Relaxed structures from a DFT study of Mg on Nb's site at the 1/2⟨111⟩ screw dislocation in Nb (Im-3m)

They can include metastable forms and reference structures, such as a clean host or a free molecule. Learned potentials proposed many of the starting structures, and made any amorphous part.

The defect in the dipole's cell (MgNb404), relaxed in PBEsol with the first 222 atoms held:
405
Lattice="20.0833 -20.8592 1.4861 20.0833 20.8592 -1.4861 0 0 8.5031" pbc="T T T"
Nb 20.99 17.399 -1.175
Nb 11.526 10.426 -0.655
Nb 15.645 8.146 -0.403
Nb 15.648 12.7 -0.422
Nb 19.699 5.807 -0.261
Nb 19.711 10.424 -0.332
Nb 19.703 15.042 -0.294
Nb 15.62 3.591 -0.241
Nb 19.57 1.177 -0.067
Nb 6.013 5.881 -0.106
Nb 19.572 19.676 -0.13
Nb 15.473 -1.025 0.122
Nb 10.142 3.651 0.221
Nb 10.147 8.156 0.206
Nb 27.484 -3.616 0.392
Nb 4.822 -1.022 0.353
Nb 14.277 5.873 0.534
Nb 14.278 10.423 0.451
Nb 18.362 8.129 0.621
Nb 18.365 12.718 0.604
Nb 22.359 15.099 0.624
Nb 8.775 1.329 0.714
Nb 4.669 3.598 0.686
Nb 18.322 17.317 0.713
Nb 31.622 -5.887 0.841
Nb 18.316 3.533 0.764
Nb 22.243 1.089 0.862
Nb 14.212 1.311 0.86
Nb 18.139 -1.093 1.017
Nb 8.76 5.883 1.038
Nb 22.065 -3.538 1.114
Nb 35.714 -3.602 1.193
Nb 3.562 -3.392 1.203
Nb 7.447 -1.036 1.178
Nb 22.019 -8.134 1.258
Nb 26.105 -5.878 1.344
Nb 12.903 8.155 1.34
Nb 12.908 12.694 1.323
Nb 26.103 -10.428 1.428
Nb 3.401 1.272 1.47
Nb 12.898 3.611 1.486
Nb 17.011 10.423 1.508
Nb 17.003 5.857 1.586
Nb 21.047 12.747 1.558
Nb 17.01 14.989 1.551
Nb 30.235 -8.16 1.673
Nb 30.24 -3.655 1.658
Nb 10.145 -1.034 1.655
Nb 20.987 3.453 1.705
Nb 20.99 17.399 1.659
Nb 16.892 1.268 1.823
Nb 7.389 3.617 1.793
Nb 20.811 -1.182 1.946
Nb 20.809 -19.681 2.008
Nb 34.369 -5.885 1.985
Nb 20.682 -5.812 2.14
Nb 24.762 -3.595 2.12
Nb 12.847 -1.041 2.131
Nb 11.53 5.879 2.225
Nb 11.526 10.426 2.18
Nb 24.733 -12.705 2.3
Nb 24.736 -8.151 2.282
Nb 2.158 -1.094 2.29
Nb 6.077 1.315 2.434
Nb 15.645 8.146 2.431
Nb 15.648 12.7 2.413
Nb 28.855 -10.43 2.534
Nb 28.852 -5.884 2.488
Nb 19.711 10.424 2.502
Nb 19.703 15.042 2.541
Nb 11.511 1.324 2.578
Nb 15.62 3.591 2.593
Nb 19.699 5.807 2.573
Nb 6.013 5.881 2.729
Nb 19.572 19.676 2.705
Nb 19.57 1.177 2.767
Nb 32.993 -3.622 2.92
Nb 23.49 -1.273 2.89
Nb 19.394 -3.457 3.008
Nb 15.473 -1.025 2.956
Nb 10.147 8.156 3.04
Nb 23.378 -5.862 3.127
Nb 10.142 3.651 3.055
Nb 23.371 -14.994 3.162
Nb 23.37 -10.428 3.205
Nb 27.484 -3.616 3.227
Nb 4.822 -1.022 3.187
Nb 14.278 10.423 3.285
Nb 27.473 -12.699 3.39
Nb 27.478 -8.159 3.373
Nb 14.277 5.873 3.369
Nb 18.365 12.718 3.439
Nb 8.775 1.329 3.548
Nb 4.669 3.598 3.52
Nb 18.362 8.129 3.456
Nb 22.359 15.099 3.459
Nb 18.322 17.317 3.547
Nb 18.316 3.533 3.599
Nb 31.622 -5.887 3.676
Nb 22.243 1.089 3.696
Nb 14.212 1.311 3.694
Nb 22.065 -3.538 3.949
Nb 18.139 -1.093 3.851
Nb 8.76 5.883 3.872
Nb 22.059 -17.322 4
Nb 35.714 -3.602 4.027
Nb 3.562 -3.392 4.038
Nb 7.447 -1.036 4.012
Nb 22.019 -8.134 4.092
Nb 26.105 -5.878 4.179
Nb 12.903 8.155 4.175
Nb 12.908 12.694 4.157
Nb 26.103 -10.428 4.262
Nb 3.401 1.272 4.305
Nb 12.898 3.611 4.321
Nb 17.011 10.423 4.342
Nb 17.003 5.857 4.421
Nb 21.047 12.747 4.392
Nb 17.01 14.989 4.386
Nb 30.235 -8.16 4.508
Nb 30.24 -3.655 4.492
Nb 10.145 -1.034 4.489
Nb 20.987 3.453 4.539
Nb 20.99 17.399 4.494
Nb 7.389 3.617 4.627
Nb 16.892 1.268 4.657
Nb 20.809 -19.681 4.843
Nb 34.369 -5.885 4.819
Nb 20.811 -1.182 4.78
Nb 20.682 -5.812 4.975
Nb 24.762 -3.596 4.954
Nb 12.847 -1.041 4.966
Nb 11.526 10.426 5.014
Nb 24.733 -12.705 5.135
Nb 24.736 -8.151 5.116
Nb 2.158 -1.094 5.124
Nb 11.53 5.879 5.059
Nb 15.648 12.7 5.247
Nb 28.852 -5.884 5.322
Nb 6.077 1.315 5.268
Nb 15.645 8.146 5.265
Nb 19.711 10.424 5.336
Nb 28.855 -10.43 5.368
Nb 11.511 1.324 5.412
Nb 15.62 3.591 5.428
Nb 19.699 5.807 5.407
Nb 19.703 15.042 5.375
Nb 19.572 19.676 5.539
Nb 19.57 1.177 5.602
Nb 6.013 5.881 5.563
Nb 23.49 -1.273 5.725
Nb 32.993 -3.622 5.755
Nb 19.394 -3.457 5.843
Nb 15.473 -1.025 5.79
Nb 10.142 3.651 5.89
Nb 10.147 8.156 5.874
Nb 23.371 -14.994 5.996
Nb 23.37 -10.427 6.039
Nb 23.378 -5.862 5.961
Nb 4.822 -1.022 6.022
Nb 27.484 -3.616 6.061
Nb 14.278 10.423 6.12
Nb 27.473 -12.699 6.225
Nb 27.478 -8.159 6.207
Nb 14.277 5.873 6.203
Nb 18.362 8.129 6.29
Nb 18.365 12.718 6.273
Nb 22.359 15.099 6.293
Nb 8.775 1.329 6.382
Nb 18.316 3.533 6.433
Nb 4.669 3.598 6.355
Nb 18.322 17.317 6.382
Nb 31.622 -5.887 6.51
Nb 22.243 1.089 6.53
Nb 14.212 1.311 6.529
Nb 18.139 -1.093 6.686
Nb 8.76 5.883 6.706
Nb 22.059 -17.322 6.834
Nb 22.065 -3.538 6.783
Nb 7.447 -1.036 6.847
Nb 22.019 -8.134 6.926
Nb 35.714 -3.602 6.861
Nb 3.562 -3.392 6.872
Nb 26.105 -5.878 7.013
Nb 12.903 8.155 7.009
Nb 12.908 12.694 6.991
Nb 26.103 -10.428 7.097
Nb 3.401 1.272 7.139
Nb 12.898 3.611 7.155
Nb 17.011 10.423 7.177
Nb 21.047 12.747 7.226
Nb 17.01 14.989 7.22
Nb 30.235 -8.16 7.342
Nb 30.24 -3.655 7.327
Nb 10.145 -1.034 7.324
Nb 17.003 5.857 7.255
Nb 20.987 3.453 7.373
Nb 16.892 1.268 7.491
Nb 7.389 3.617 7.461
Nb 20.811 -1.182 7.614
Nb 20.809 -19.681 7.677
Nb 34.369 -5.885 7.653
Nb 20.682 -5.812 7.809
Nb 24.762 -3.595 7.789
Nb 12.847 -1.041 7.8
Nb 11.53 5.879 7.894
Nb 24.733 -12.705 7.969
Nb 24.736 -8.151 7.951
Nb 2.158 -1.094 7.958
Nb 6.077 1.315 8.103
Nb 28.855 -10.43 8.202
Nb 28.852 -5.884 8.157
Nb 11.511 1.324 8.247
Nb 32.993 -3.622 8.589
Nb 23.49 -1.273 8.559
Nb 19.394 -3.457 8.677
Nb 23.371 -14.994 8.831
Nb 23.378 -5.862 8.795
Nb 23.37 -10.427 8.874
Nb 27.478 -8.159 9.042
Nb 27.473 -12.699 9.059
Nb 22.059 -17.322 9.669
Nb 27.608 10.429 -0.598
Nb 23.677 8.08 -0.373
Nb 23.687 12.776 -0.397
Nb 34.171 3.38 -0.15
Nb 30.242 1.034 0.22
Nb 30.202 5.714 0.219
Nb 36.979 -1.276 0.409
Nb 26.304 8.073 0.429
Nb 26.307 12.783 0.421
Nb 11.458 -8.096 0.644
Nb 11.462 -3.387 0.558
Nb 26.29 3.366 0.579
Nb 22.368 10.428 0.585
Nb 32.934 1.037 0.702
Nb 36.823 3.384 0.68
Nb 22.353 5.75 0.653
Nb 7.538 -5.726 0.912
Nb 26.17 -1.315 1.018
Nb 32.844 5.745 0.951
Nb 18.023 -5.756 1.226
Nb 31.606 -1.331 1.165
Nb 28.911 8.081 1.223
Nb 18.032 -15.113 1.254
Nb 22.019 -12.723 1.277
Nb 18.018 -10.421 1.294
Nb 14.087 -3.373 1.294
Nb 28.911 3.37 1.328
Nb 14.065 -8.09 1.437
Nb 24.994 10.431 1.435
Nb 14.169 -12.787 1.482
Nb 35.556 1.021 1.527
Nb 24.986 5.718 1.499
Nb 24.994 15.133 1.473
Nb 21.044 8.103 1.573
Nb 10.12 -10.414 1.694
Nb 10.151 -5.742 1.668
Nb 24.91 1.02 1.755
Nb 31.55 3.4 1.937
Nb 6.208 -3.371 2.031
Nb 31.542 8.078 2.028
Nb 16.735 -3.392 2.12
Nb 28.873 -1.326 2.132
Nb 20.682 -15.049 2.173
Nb 20.674 -10.428 2.212
Nb 27.617 10.423 2.229
Nb 16.731 -12.776 2.29
Nb 16.695 -8.081 2.263
Nb 34.303 -1.318 2.28
Nb 27.619 5.728 2.281
Nb 12.761 -5.731 2.42
Nb 38.222 1.088 2.425
Nb 23.689 12.776 2.438
Nb 12.763 -10.455 2.461
Nb 23.686 8.08 2.451
Nb 27.538 1.037 2.577
Nb 23.644 3.383 2.591
Nb 8.832 -8.071 2.713
Nb 34.174 3.366 2.687
Nb 8.832 -3.385 2.768
Nb 19.393 -17.406 3.058
Nb 19.338 -8.105 3.145
Nb 30.243 1.038 3.056
Nb 30.233 5.745 3.051
Nb 15.389 -15.135 3.241
Nb 19.334 -12.752 3.157
Nb 15.386 -5.73 3.212
Nb 36.979 -1.277 3.243
Nb 15.379 -10.431 3.278
Nb 26.292 8.072 3.271
Nb 26.313 12.778 3.261
Nb 11.461 -3.388 3.394
Nb 26.297 3.371 3.416
Nb 22.369 10.426 3.418
Nb 11.454 -8.103 3.468
Nb 32.931 1.041 3.535
Nb 36.818 3.392 3.512
Nb 22.353 5.753 3.486
Nb 7.538 -5.729 3.751
Nb 32.847 5.733 3.787
Nb 26.171 -1.316 3.851
Nb 31.607 -1.33 4
Nb 18.028 -15.112 4.098
Nb 22.021 -12.723 4.11
Nb 18.015 -10.422 4.137
Nb 18.023 -5.756 4.061
Nb 14.088 -3.373 4.127
Nb 28.922 3.381 4.149
Nb 28.927 8.081 4.06
Nb 14.07 -12.787 4.295
Nb 14.071 -8.074 4.276
Nb 24.985 5.713 4.327
Nb 24.996 10.434 4.263
Nb 24.993 15.133 4.308
Nb 35.557 1.02 4.362
Nb 21.039 8.103 4.406
Nb 10.15 -10.443 4.524
Nb 10.152 -5.744 4.505
Nb 24.911 1.019 4.588
Nb 31.553 3.399 4.787
Nb 31.541 8.08 4.815
Nb 6.208 -3.369 4.864
Nb 20.682 -15.047 5.008
Nb 20.674 -10.428 5.048
Nb 16.736 -3.39 4.954
Nb 28.872 -1.327 4.966
Nb 16.707 -12.777 5.113
Nb 16.691 -8.089 5.093
Nb 34.302 -1.319 5.113
Nb 27.62 5.724 5.123
Nb 27.62 10.426 5.073
Nb 12.766 -10.443 5.296
Nb 12.757 -5.732 5.254
Nb 38.222 1.088 5.259
Nb 23.689 8.08 5.287
Nb 23.689 12.774 5.271
Nb 27.539 1.041 5.412
Nb 23.644 3.385 5.424
Nb 8.842 -8.083 5.536
Nb 34.185 3.355 5.509
Nb 8.833 -3.385 5.603
Nb 19.392 -17.408 5.89
Nb 30.238 1.034 5.889
Nb 30.234 5.759 5.888
Nb 19.336 -12.752 5.995
Nb 19.338 -8.104 5.976
Nb 15.386 -5.728 6.047
Nb 15.392 -15.131 6.086
Nb 15.381 -10.436 6.122
Nb 36.978 -1.276 6.076
Nb 26.272 8.071 6.095
Nb 26.308 12.786 6.092
Nb 11.462 -3.388 6.226
Nb 26.293 3.365 6.249
Nb 11.46 -8.104 6.322
Nb 36.824 3.385 6.35
Nb 22.353 5.752 6.321
Nb 22.368 10.427 6.253
Nb 32.931 1.034 6.37
Nb 7.539 -5.729 6.585
Nb 32.875 5.698 6.616
Nb 26.171 -1.315 6.685
Nb 31.605 -1.332 6.833
Nb 18.03 -15.108 6.927
Nb 22.017 -12.723 6.943
Nb 18.023 -5.757 6.895
Nb 28.831 8.085 6.877
Nb 18.017 -10.426 6.966
Nb 14.087 -3.372 6.963
Nb 28.926 3.395 6.986
Nb 14.08 -12.787 7.135
Nb 14.082 -8.061 7.098
Nb 24.993 10.435 7.105
Nb 24.993 15.134 7.142
Nb 35.557 1.017 7.199
Nb 24.982 5.713 7.17
Nb 21.042 8.103 7.238
Nb 10.148 -5.743 7.339
Nb 10.152 -10.456 7.359
Nb 24.91 1.019 7.424
Nb 31.551 3.389 7.613
Nb 6.209 -3.371 7.698
Mg 31.547 8.075 7.672
Nb 20.683 -15.05 7.842
Nb 16.736 -3.391 7.787
Nb 28.872 -1.327 7.801
Nb 20.675 -10.427 7.881
Nb 16.696 -8.084 7.933
Nb 34.303 -1.32 7.949
Nb 16.695 -12.777 7.955
Nb 27.611 5.723 7.956
Nb 12.797 -10.407 8.126
Nb 12.758 -5.73 8.091
Nb 38.223 1.086 8.094
Nb 27.539 1.036 8.243
Nb 23.643 3.383 8.26
Nb 8.849 -8.099 8.375
Nb 8.833 -3.384 8.437
Nb 19.395 -17.408 8.725
Nb 19.346 -12.752 8.818
Nb 19.34 -8.104 8.811
Nb 15.4 -15.137 8.915
Nb 15.387 -5.726 8.885
Nb 15.389 -10.43 8.95

The defect in the dipole's cell (MgNb404), relaxed in PBEsol with the first 222 atoms held:
405
Lattice="20.0833 -20.8592 1.4861 20.0833 20.8592 -1.4861 0 0 8.5031" pbc="T T T"
Nb 20.99 17.399 -1.175
Nb 11.526 10.426 -0.655
Nb 15.645 8.146 -0.403
Nb 15.648 12.7 -0.422
Nb 23.69 12.772 -0.394
Nb 19.711 10.424 -0.332
Nb 19.703 15.042 -0.294
Nb 15.62 3.591 -0.241
Nb 6.013 5.881 -0.106
Nb 19.572 19.676 -0.13
Nb 15.473 -1.025 0.122
Nb 10.142 3.651 0.221
Nb 10.147 8.156 0.206
Nb 4.822 -1.022 0.353
Nb 26.31 12.783 0.428
Nb 14.277 5.873 0.534
Nb 14.278 10.423 0.451
Nb 11.457 -8.085 0.644
Nb 11.462 -3.385 0.558
Nb 18.362 8.129 0.621
Nb 18.365 12.718 0.604
Nb 22.359 15.099 0.624
Nb 8.775 1.329 0.714
Nb 4.669 3.598 0.686
Nb 18.322 17.317 0.713
Nb 7.535 -5.726 0.917
Nb 14.212 1.311 0.86
Nb 8.76 5.883 1.038
Nb 18.024 -5.757 1.225
Nb 3.562 -3.392 1.203
Nb 7.447 -1.036 1.178
Nb 18.022 -15.104 1.255
Nb 22.016 -12.722 1.275
Nb 18.009 -10.43 1.293
Nb 14.088 -3.372 1.294
Nb 12.903 8.155 1.34
Nb 26.103 -10.428 1.428
Nb 14.072 -8.076 1.438
Nb 3.401 1.272 1.47
Nb 12.898 3.611 1.486
Nb 17.011 10.423 1.508
Nb 24.991 15.132 1.475
Nb 17.003 5.857 1.586
Nb 21.047 12.747 1.558
Nb 17.01 14.989 1.551
Nb 10.148 -5.739 1.67
Nb 10.145 -1.034 1.655
Nb 20.99 17.399 1.659
Nb 7.389 3.617 1.793
Nb 20.809 -19.681 2.008
Nb 6.207 -3.37 2.03
Nb 16.736 -3.391 2.119
Nb 12.847 -1.041 2.131
Nb 20.678 -15.047 2.173
Nb 20.67 -10.429 2.211
Nb 11.53 5.879 2.225
Nb 11.526 10.426 2.18
Nb 16.691 -12.777 2.273
Nb 24.733 -12.705 2.3
Nb 16.692 -8.084 2.259
Nb 2.158 -1.094 2.29
Nb 12.761 -5.727 2.421
Nb 6.077 1.315 2.434
Nb 15.645 8.146 2.431
Nb 15.648 12.7 2.413
Nb 23.69 12.772 2.44
Nb 28.855 -10.43 2.534
Nb 19.711 10.424 2.502
Nb 19.703 15.042 2.541
Nb 11.511 1.324 2.578
Nb 15.62 3.591 2.593
Nb 8.84 -8.084 2.707
Nb 6.013 5.881 2.729
Nb 19.572 19.676 2.705
Nb 8.831 -3.384 2.768
Nb 15.473 -1.025 2.956
Nb 10.147 8.156 3.04
Nb 19.392 -17.403 3.054
Nb 19.336 -8.107 3.14
Nb 10.142 3.651 3.055
Nb 23.371 -14.994 3.162
Nb 19.334 -12.752 3.156
Nb 23.37 -10.428 3.205
Nb 15.388 -5.726 3.211
Nb 4.822 -1.022 3.187
Nb 15.38 -10.431 3.275
Nb 14.278 10.423 3.285
Nb 26.31 12.783 3.262
Nb 27.473 -12.699 3.39
Nb 11.462 -3.385 3.392
Nb 14.277 5.873 3.369
Nb 18.365 12.718 3.439
Nb 11.457 -8.085 3.478
Nb 8.775 1.329 3.548
Nb 4.669 3.598 3.52
Nb 18.362 8.129 3.456
Nb 22.359 15.099 3.459
Nb 18.322 17.317 3.547
Nb 14.212 1.311 3.694
Nb 7.535 -5.726 3.752
Nb 8.76 5.883 3.872
Nb 22.059 -17.322 4
Nb 3.562 -3.392 4.038
Nb 7.447 -1.036 4.012
Nb 18.022 -15.104 4.089
Nb 22.016 -12.722 4.109
Nb 18.009 -10.43 4.128
Nb 18.024 -5.757 4.059
Nb 14.088 -3.372 4.128
Nb 12.903 8.155 4.175
Nb 26.103 -10.428 4.262
Nb 14.072 -8.076 4.272
Nb 3.401 1.272 4.305
Nb 12.898 3.611 4.321
Nb 17.011 10.423 4.342
Nb 24.991 15.132 4.309
Nb 17.003 5.857 4.421
Nb 21.047 12.747 4.392
Nb 17.01 14.989 4.386
Nb 10.148 -5.739 4.504
Nb 10.145 -1.034 4.489
Nb 20.99 17.399 4.494
Nb 7.389 3.617 4.627
Nb 20.809 -19.681 4.843
Nb 6.207 -3.37 4.864
Nb 20.678 -15.047 5.007
Nb 20.67 -10.429 5.046
Nb 16.736 -3.391 4.953
Nb 12.847 -1.041 4.966
Nb 11.526 10.426 5.014
Nb 16.691 -12.777 5.107
Nb 24.733 -12.705 5.135
Nb 16.692 -8.084 5.093
Nb 2.158 -1.094 5.124
Nb 11.53 5.879 5.059
Nb 15.648 12.7 5.247
Nb 12.761 -5.727 5.255
Nb 6.077 1.315 5.268
Nb 15.645 8.146 5.265
Nb 19.711 10.424 5.336
Nb 23.69 12.772 5.275
Nb 28.855 -10.43 5.368
Nb 11.511 1.324 5.412
Nb 15.62 3.591 5.428
Nb 19.703 15.042 5.375
Nb 8.84 -8.084 5.541
Nb 19.572 19.676 5.539
Nb 8.831 -3.384 5.602
Nb 6.013 5.881 5.563
Nb 15.473 -1.025 5.79
Nb 19.392 -17.404 5.888
Nb 10.142 3.651 5.89
Nb 10.147 8.156 5.874
Nb 23.371 -14.994 5.996
Nb 19.334 -12.752 5.99
Nb 23.37 -10.427 6.039
Nb 19.336 -8.107 5.975
Nb 15.388 -5.726 6.045
Nb 4.822 -1.022 6.022
Nb 15.38 -10.431 6.11
Nb 14.278 10.423 6.12
Nb 26.31 12.783 6.096
Nb 27.473 -12.699 6.225
Nb 11.462 -3.385 6.226
Nb 14.277 5.873 6.203
Nb 11.457 -8.085 6.313
Nb 18.362 8.129 6.29
Nb 18.365 12.718 6.273
Nb 22.359 15.099 6.293
Nb 8.775 1.329 6.382
Nb 4.669 3.598 6.355
Nb 18.322 17.317 6.382
Nb 14.212 1.311 6.529
Nb 7.535 -5.726 6.586
Nb 8.76 5.883 6.706
Nb 22.059 -17.322 6.834
Nb 7.447 -1.036 6.847
Nb 18.022 -15.104 6.923
Nb 22.016 -12.722 6.943
Nb 18.024 -5.757 6.894
Nb 3.562 -3.392 6.872
Nb 18.009 -10.43 6.962
Nb 14.088 -3.372 6.962
Nb 12.903 8.155 7.009
Nb 26.103 -10.428 7.097
Nb 14.072 -8.075 7.106
Nb 3.401 1.272 7.139
Nb 24.991 15.132 7.143
Nb 12.898 3.611 7.155
Nb 17.011 10.423 7.177
Nb 21.047 12.747 7.226
Nb 17.01 14.989 7.22
Nb 10.148 -5.739 7.339
Nb 10.145 -1.034 7.324
Nb 17.003 5.857 7.255
Nb 7.389 3.617 7.461
Nb 20.809 -19.681 7.677
Nb 6.207 -3.37 7.699
Nb 20.678 -15.047 7.841
Nb 16.736 -3.391 7.787
Nb 12.847 -1.041 7.8
Nb 16.691 -12.777 7.942
Nb 20.67 -10.429 7.88
Nb 16.692 -8.084 7.927
Nb 11.53 5.879 7.894
Nb 24.733 -12.705 7.969
Nb 2.158 -1.094 7.958
Nb 12.761 -5.727 8.089
Nb 6.077 1.315 8.103
Nb 28.855 -10.43 8.202
Nb 11.511 1.324 8.247
Nb 8.84 -8.084 8.375
Nb 8.831 -3.384 8.437
Nb 19.392 -17.403 8.723
Nb 23.371 -14.994 8.831
Nb 19.334 -12.752 8.824
Nb 19.336 -8.107 8.809
Nb 15.38 -10.431 8.944
Nb 23.37 -10.427 8.874
Nb 15.388 -5.726 8.88
Nb 27.473 -12.699 9.059
Nb 22.059 -17.322 9.669
Nb 27.62 10.428 -0.593
Nb 23.687 8.09 -0.388
Nb 19.691 5.812 -0.263
Nb 34.171 3.367 -0.166
Nb 19.56 1.174 -0.06
Nb 30.289 1 0.103
Nb 30.209 5.701 0.185
Nb 27.496 -3.601 0.437
Nb 36.984 -1.273 0.406
Nb 26.313 8.08 0.439
Nb 26.221 3.447 0.606
Nb 22.345 5.759 0.649
Nb 22.373 10.428 0.586
Nb 32.946 1.024 0.696
Nb 36.82 3.391 0.671
Nb 18.31 3.532 0.765
Nb 31.621 -5.893 0.858
Nb 22.24 1.088 0.857
Nb 32.832 5.709 0.949
Nb 18.135 -1.099 1.017
Nb 22.069 -3.533 1.118
Nb 26.201 -1.308 1.079
Nb 35.723 -3.607 1.194
Nb 31.634 -1.33 1.177
Nb 28.924 8.072 1.228
Nb 22.023 -8.131 1.261
Nb 28.89 3.333 1.277
Nb 12.907 12.694 1.324
Nb 14.066 -12.793 1.446
Nb 26.107 -5.864 1.355
Nb 25.003 10.428 1.436
Nb 35.558 1.023 1.517
Nb 24.975 5.755 1.513
Nb 21.043 8.107 1.571
Nb 10.151 -10.437 1.678
Nb 30.232 -8.164 1.679
Nb 30.253 -3.659 1.671
Nb 24.893 1.04 1.746
Nb 20.974 3.456 1.703
Nb 16.89 1.266 1.823
Nb 20.808 -1.188 1.944
Nb 31.529 3.366 1.909
Nb 34.37 -5.889 1.989
Nb 31.536 8.065 1.998
Nb 20.688 -5.814 2.144
Nb 24.763 -3.585 2.147
Nb 27.62 10.429 2.243
Nb 24.738 -8.145 2.288
Nb 28.923 -1.401 2.292
Nb 34.318 -1.326 2.28
Nb 27.611 5.708 2.28
Nb 38.226 1.091 2.421
Nb 12.763 -10.437 2.469
Nb 28.852 -5.887 2.507
Nb 23.69 8.082 2.452
Nb 27.535 1.011 2.584
Nb 23.634 3.392 2.592
Nb 19.693 5.811 2.572
Nb 34.173 3.365 2.672
Nb 19.569 1.173 2.766
Nb 33.003 -3.629 2.927
Nb 23.498 -1.262 2.885
Nb 30.266 1.016 2.937
Nb 19.397 -3.462 3.008
Nb 30.222 5.723 3.025
Nb 23.383 -5.853 3.135
Nb 15.385 -15.138 3.233
Nb 36.987 -1.273 3.24
Nb 27.489 -3.612 3.269
Nb 26.315 8.08 3.279
Nb 27.476 -8.159 3.38
Nb 26.281 3.36 3.419
Nb 22.372 10.43 3.42
Nb 32.934 1.02 3.523
Nb 36.822 3.391 3.505
Nb 22.349 5.756 3.489
Nb 18.311 3.532 3.598
Nb 31.622 -5.895 3.692
Nb 22.231 1.086 3.695
Nb 32.835 5.71 3.784
Nb 26.179 -1.299 3.9
Nb 18.137 -1.096 3.851
Nb 35.72 -3.607 4.028
Nb 22.073 -3.529 3.956
Nb 31.635 -1.346 4.013
Nb 22.022 -8.132 4.096
Nb 28.908 3.361 4.107
Nb 28.923 8.069 4.061
Nb 26.108 -5.863 4.191
Nb 12.908 12.691 4.16
Nb 14.067 -12.794 4.28
Nb 35.564 1.022 4.348
Nb 24.99 5.735 4.331
Nb 25.004 10.429 4.272
Nb 21.043 8.108 4.405
Nb 10.151 -10.438 4.512
Nb 30.232 -8.164 4.514
Nb 30.252 -3.651 4.512
Nb 20.979 3.46 4.533
Nb 24.909 1.038 4.585
Nb 16.887 1.267 4.656
Nb 31.546 3.374 4.745
Nb 34.371 -5.893 4.824
Nb 20.806 -1.193 4.773
Nb 31.537 8.071 4.833
Nb 20.688 -5.812 4.978
Nb 24.766 -3.579 4.974
Nb 24.738 -8.143 5.124
Nb 28.899 -1.356 5.113
Nb 34.316 -1.325 5.114
Nb 27.615 5.71 5.127
Nb 27.622 10.426 5.075
Nb 12.764 -10.435 5.302
Nb 28.85 -5.883 5.338
Nb 38.224 1.091 5.258
Nb 23.691 8.083 5.287
Nb 27.552 1.046 5.394
Nb 23.636 3.397 5.423
Nb 19.693 5.811 5.405
Nb 34.176 3.366 5.502
Nb 19.569 1.176 5.601
Nb 23.498 -1.258 5.733
Nb 33.007 -3.63 5.762
Nb 19.393 -3.462 5.84
Nb 30.317 1.018 5.759
Nb 30.228 5.729 5.852
Nb 23.388 -5.848 5.971
Nb 15.389 -15.136 6.067
Nb 27.486 -3.591 6.105
Nb 36.984 -1.275 6.075
Nb 26.311 8.076 6.109
Nb 27.477 -8.155 6.214
Nb 26.271 3.373 6.257
Nb 36.821 3.392 6.341
Nb 22.349 5.764 6.319
Nb 22.374 10.427 6.253
Nb 32.941 1.022 6.362
Nb 18.311 3.532 6.433
Nb 31.618 -5.89 6.523
Nb 22.203 1.09 6.512
Nb 32.837 5.713 6.622
Nb 26.192 -1.263 6.729
Nb 18.139 -1.096 6.686
Nb 22.071 -3.533 6.789
Nb 22.023 -8.13 6.93
Nb 35.722 -3.608 6.863
Nb 31.62 -1.355 6.852
Nb 28.93 3.351 6.931
Nb 28.923 8.073 6.899
Nb 26.108 -5.857 7.027
Nb 12.908 12.691 6.993
Nb 14.067 -12.792 7.115
Nb 25.005 10.431 7.105
Nb 35.563 1.022 7.181
Nb 24.992 5.724 7.17
Nb 21.042 8.107 7.239
Nb 10.152 -10.436 7.348
Nb 30.232 -8.163 7.348
Nb 30.256 -3.662 7.339
Nb 24.797 1.05 7.392
Nb 20.975 3.463 7.373
Nb 16.89 1.266 7.489
Nb 20.804 -1.191 7.614
Nb 31.542 3.364 7.575
Nb 34.369 -5.891 7.658
Nb 31.536 8.069 7.671
Nb 20.688 -5.812 7.813
Nb 24.777 -3.552 7.813
Nb 28.915 -1.363 7.95
Nb 34.316 -1.326 7.947
Nb 24.738 -8.143 7.957
Nb 27.608 5.717 7.956
Nb 12.764 -10.436 8.137
Nb 38.226 1.091 8.092
Nb 28.849 -5.882 8.175
Mg 27.476 1.074 8.24
Nb 23.623 3.402 8.26
Nb 33.005 -3.629 8.597
Nb 23.489 -1.256 8.561
Nb 19.394 -3.462 8.677
Nb 23.385 -5.85 8.8
Nb 15.388 -15.136 8.902
Nb 27.476 -8.158 9.048
